First-principles data

At the r2SCAN+rVV10 level, monoclinic PtN2Se2 [C2/m] shows a shortest N–N distance of 1.09 Å and a minimum platinum–selenium bond distance d_min of 2.51 Å. At the DFT (r2SCAN) level, rhombohedral intermetallic NbCo2Ni [R-3m] shows a shortest Co–Co distance of 2.43 Å, a minimum cobalt–nickel bond distance d_min of 2.52 Å, a minimum niobium–cobalt bond distance d_min of 2.52 Å and a minimum niobium–nickel bond distance d_min of 2.57 Å. At the r2SCAN+rVV10 level, triclinic C20H12ClO2PS [P-1] shows a minimum carbon–hydrogen bond distance d_min of 1.08 Å, a minimum carbon–oxygen bond distance d_min of 1.36 Å, a shortest C–C distance of 1.37 Å, a minimum phosphorus–oxygen bond distance d_min of 1.65 Å, a minimum carbon–sulfur bond distance d_min of 1.77 Å and a minimum phosphorus–chlorine bond distance d_min of 2.14 Å. According to r2SCAN+rVV10, triclinic C10H12Br2CuN4O2 [P-1] has a minimum carbon–hydrogen bond distance d_min of 1.08 Å, a minimum carbon–nitrogen bond distance d_min of 1.32 Å, a minimum carbon–oxygen bond distance d_min of 1.33 Å, a minimum copper–nitrogen bond distance d_min of 2.01 Å and a minimum copper–bromine bond distance d_min of 2.43 Å. According to DFT (r2SCAN), Li2PaSbO6 [R-3] has a minimum lithium–oxygen bond distance d_min of 1.96 Å, a minimum antimony–oxygen bond distance d_min of 1.99 Å and a minimum protactinium–oxygen bond distance d_min of 2.18 Å. According to DFT (r2SCAN), monoclinic Cu2S2O7 [C2/c] has a minimum sulfur–oxygen bond distance d_min of 1.43 Å and a minimum copper–oxygen bond distance d_min of 1.87 Å. According to r2SCAN+rVV10, triclinic C18H18SiSn [P-1] has a minimum carbon–hydrogen bond distance d_min of 1.08 Å, a shortest C–C distance of 1.39 Å, a minimum silicon–hydrogen bond distance d_min of 1.48 Å and a minimum tin–carbon bond distance d_min of 2.15 Å. According to DFT (r2SCAN), monoclinic intermetallic La3Mg [C2/m] has a shortest La–La distance of 3.45 Å and a minimum lanthanum–magnesium bond distance d_min of 3.49 Å.